Simulation summary

* Cr<sub>2</sub>MoV<sub>8</sub>(310) (C2/m): r2SCAN surface energy 2.80 J/m²
* In<sub>7</sub>Te(211) (Fm-3m): r2SCAN+rVV10 surface energy 0.44 J/m²
* CS2O3F2 (P3121), (10-12) surface: r2SCAN+D4 surface energy 0.17 J/m²
* SnCuLa<sub>3</sub>Se<sub>7</sub>(11-22) (P6<sub>3</sub>): r2SCAN surface energy 0.57 J/m²
* ZrCl4 (P2/c), (101) surface: r2SCAN+rVV10 surface energy 0.21 J/m²
* Ti3Ni4As4 (Pm), (111) surface, no spin: r2SCAN surface energy 1.49 J/m²
* Al<sub>2</sub>Ag<sub>9</sub>K(211) (I4<sub>1</sub>/amd): r2SCAN surface energy 0.84 J/m²
* SnTi<sub>2</sub>O<sub>6</sub>(010) (C2/m): r2SCAN surface energy 0.89 J/m²
* magnesium tetraphosphide(10-2) (P2<sub>1</sub>/c): r2SCAN surface energy 0.90 J/m²
* K3Co2F7 (I4/mmm), (001) surface: r2SCAN surface energy 0.25 J/m²
* Ruddlesden-Popper Fe<sub>2</sub>Sr<sub>3</sub>O<sub>6</sub>(101) (I4/mmm): r2SCAN+U surface energy 0.91 J/m²
* spinel cadmium thiochromite(100): r2SCAN surface energy 0.85 J/m²